{"formula": "RuRhAl", "sg": "Cmcm", "case": "on the lattice of RuCoAl", "xc": "GGA-PBEsol", "near-Fermi-level density of states (DOS, window half-width ≈ 0.2 eV) [states/eV per atom]": 1.031}
{"formula": "TaRhCu4", "sg": "F-43m", "xc": "HSE", "near-Fermi-level density of states (DOS, window half-width ≈ 0.2 eV) [states/eV per atom]": 0.128}
{"formula": "ordered Pb₂Se₂.₅S₀.₅", "sg": "C2/m", "xc": "GGA-PBEsol", "near-Fermi-level density of states (DOS, window half-width ≈ 0.2 eV) [states/eV per atom]": 0.343}
{"formula": "B20 MnSi", "sg": "P213", "experiment": "ordered moment 0.4 μB (cubic B20, for Mn, helimagnetic ordered state)", "xc": "r²SCAN", "near-Fermi-level density of states (DOS, window half-width ≈ 0.2 eV) [states/eV per atom]": 0.252, "spin polarization around the Fermi energy [%]": -48.21, "largest local magnetic moment (spin contribution) [μB]": 2.264}
{"formula": "Hf3Ru4Zn", "sg": "R-3m", "xc": "GGA-PBEsol", "near-Fermi-level density of states (DOS, window half-width ≈ 0.2 eV) [states/eV per atom]": 0.496}
{"formula": "α-Sr₂VO₄", "sg": "I4/mmm", "case": "under biaxial strain of -1.5% in the (100) plane", "xc": "GGA-PBEsol", "near-Fermi-level density of states (DOS, window half-width ≈ 0.2 eV) [states/eV per atom]": 0.336, "spin polarization around the Fermi energy [%]": 82.99, "largest local magnetic moment (spin contribution) [μB]": 0.731, "strain energy [meV/atom]": 5.793, "average in-plane stress (tensile positive) [GPa]": -4.605}
{"formula": "MoCo₄Al₅", "sg": "P4/mmm", "case": "under biaxial strain of -3% in the (100) plane", "xc": "LAK", "remark": "doubtful: the average over energy may be far from the value at the Fermi level itself, and can even change the other way", "near-Fermi-level density of states (DOS, window half-width ≈ 0.2 eV) [states/eV per atom]": 0.527}
{"formula": "Ca₃YPt₄", "sg": "I4/mmm", "case": "-1.5% uniaxial strain parallel to [001]", "xc": "optB88-vdW", "near-Fermi-level density of states (DOS, window half-width ≈ 0.2 eV) [states/eV per atom]": 0.307}
{"formula": "V₄C₂AsSe", "sg": "P6̄m2", "xc": "HSE", "near-Fermi-level density of states (DOS, window half-width ≈ 0.2 eV) [states/eV per atom]": 0.389}
{"formula": "MnFe₃Pd₃Ni", "sg": "Pmm2", "case": "under biaxial strain of +2.4% in the (001) plane", "xc": "mBEEF", "remark": "doubtful: the average over energy may be far from the value at the Fermi level itself, and can even change the other way", "near-Fermi-level density of states (DOS, window half-width ≈ 0.2 eV) [states/eV per atom]": 0.616}
{"formula": "Rb₂LiCdF₆", "sg": "Fm3̄m", "case": "under biaxial strain of +0.5% in the (001) plane", "xc": "OFR2", "near-Fermi-level density of states (DOS, window half-width ≈ 0.2 eV) [states/eV per atom]": 0.743}
{"formula": "UMn₂Ge₂", "sg": "I4/mmm", "case": "(001) in-plane biaxial strain of +3.6%, no out-of-plane cell relaxation", "xc": "r²SCAN", "near-Fermi-level density of states (DOS, window half-width ≈ 0.2 eV) [states/eV per atom]": 0.600, "spin polarization around the Fermi energy [%]": -6.96, "largest local magnetic moment (spin contribution) [μB]": 3.869}
{"formula": "TiNbSb", "sg": "I4mm", "xc": "MS0", "near-Fermi-level density of states (DOS, window half-width ≈ 0.2 eV) [states/eV per atom]": 0.568, "Fermi velocity averaged over the Fermi surface [10⁵ m/s]": 3.740}
{"formula": "TiIn₂AlO₆", "sg": "R3", "case": "under biaxial strain of +2% in the (0001) plane", "xc": "r²SCAN+SOC", "near-Fermi-level density of states (DOS, window half-width ≈ 0.2 eV) [states/eV per atom]": 0.410, "largest local magnetic moment (spin contribution) [μB]": 0.730, "maximum absolute site-resolved orbital moment m_orb [μB]": 0.030}
{"formula": "C15 ZrCo₂", "sg": "Fd3̄m", "xc": "HSE12", "near-Fermi-level density of states (DOS, window half-width ≈ 0.2 eV) [states/eV per atom]": 0.585}
{"formula": "PdIn₂F₅", "sg": "P4/mmm", "case": "under biaxial strain of +2% in the (001) plane", "xc": "MVS", "near-Fermi-level density of states (DOS, window half-width ≈ 0.2 eV) [states/eV per atom]": 0.107}
{"formula": "antiperovskite FeCo₃N", "xc": "HSE", "near-Fermi-level density of states (DOS, window half-width ≈ 0.2 eV) [states/eV per atom]": 0.083, "spin polarization around the Fermi energy [%]": -22.54, "largest local magnetic moment (spin contribution) [μB]": 3.406}
{"formula": "Hf3FeRh2", "sg": "P4/mmm", "case": "+1.2% biaxial strain in the (001) plane", "xc": "AM05", "near-Fermi-level density of states (DOS, window half-width ≈ 0.2 eV) [states/eV per atom]": 0.768, "spin polarization around the Fermi energy [%]": 19.62, "largest local magnetic moment (spin contribution) [μB]": 0.936}
{"formula": "Sr₄Ag₃Sn", "sg": "Pmm2", "xc": "r²SCAN", "near-Fermi-level density of states (DOS, window half-width ≈ 0.2 eV) [states/eV per atom]": 0.672}
{"formula": "Ga₅N₄P", "sg": "I4̄m2", "xc": "rSCAN", "near-Fermi-level density of states (DOS, window half-width ≈ 0.2 eV) [states/eV per atom]": 0.035}
{"formula": "Nb₈Au", "sg": "I4/mmm", "xc": "HSE", "near-Fermi-level density of states (DOS, window half-width ≈ 0.2 eV) [states/eV per atom]": 0.717}
{"formula": "CoN", "sg": "Fm-3m", "xc": "LDA", "near-Fermi-level density of states (DOS, window half-width ≈ 0.2 eV) [states/eV per atom]": 1.554, "Fermi velocity averaged over the Fermi surface [10⁵ m/s]": 1.949, "spin polarization around the Fermi energy [%]": -33.02, "largest local magnetic moment (spin contribution) [μB]": 0.199}
{"formula": "Rh₃NiGa₂", "sg": "P3̄m1", "xc": "r²SCAN", "near-Fermi-level density of states (DOS, window half-width ≈ 0.2 eV) [states/eV per atom]": 0.502, "spin polarization around the Fermi energy [%]": -62.92, "largest local magnetic moment (spin contribution) [μB]": 1.019}
{"formula": "Sc₂ZrTaN₄", "sg": "P2/m", "case": "+2.25% uniaxial strain parallel to [001]", "xc": "SCAN", "near-Fermi-level density of states (DOS, window half-width ≈ 0.2 eV) [states/eV per atom]": 0.266}
{"formula": "Co₂Pt₄AuCu", "sg": "P4mm", "case": "under biaxial strain of -1.5% in the (110) plane", "xc": "HSE", "near-Fermi-level density of states (DOS, window half-width ≈ 0.2 eV) [states/eV per atom]": 0.335, "spin polarization around the Fermi energy [%]": -23.47, "largest local magnetic moment (spin contribution) [μB]": 2.405}
{"formula": "CaPt₂GeSi", "sg": "P4/nmm", "xc": "HISS", "near-Fermi-level density of states (DOS, window half-width ≈ 0.2 eV) [states/eV per atom]": 0.319}
{"formula": "ScAgNiGa", "sg": "F4̄3m", "xc": "HSE", "near-Fermi-level density of states (DOS, window half-width ≈ 0.2 eV) [states/eV per atom]": 0.397, "Fermi velocity averaged over the Fermi surface [10⁵ m/s]": 6.147}
{"formula": "bcc Mo", "case": "+2.4% strain along [001], no Poisson relaxation", "xc": "SG4", "near-Fermi-level density of states (DOS, window half-width ≈ 0.2 eV) [states/eV per atom]": 0.620, "Fermi velocity averaged over the Fermi surface [10⁵ m/s]": 7.813, "tension-positive uniaxial stress [GPa]": 11.24}
{"formula": "Ca8Co", "sg": "Fm-3m", "xc": "GAM", "remark": "doubtful", "near-Fermi-level density of states (DOS, window half-width ≈ 0.2 eV) [states/eV per atom]": 0.924}
{"formula": "Ta₂Al₃", "sg": "Cmcm", "xc": "r²SCAN", "near-Fermi-level density of states (DOS, window half-width ≈ 0.2 eV) [states/eV per atom]": 0.553}
{"formula": "LuMn₂Sn₂", "sg": "I4/mmm", "case": "with the lattice vectors of LuMn₂Ge₂", "xc": "r²SCAN", "near-Fermi-level density of states (DOS, window half-width ≈ 0.2 eV) [states/eV per atom]": 0.744, "spin polarization around the Fermi energy [%]": -11.58, "largest local magnetic moment (spin contribution) [μB]": 3.186}
{"formula": "IrAl₈", "sg": "I4/mmm", "case": "under biaxial strain of -0.75% in the (110) plane", "xc": "GGA-PBEsol", "near-Fermi-level density of states (DOS, window half-width ≈ 0.2 eV) [states/eV per atom]": 0.442, "strain energy [meV/atom]": 0.954, "average in-plane stress (tensile positive) [GPa]": -1.535}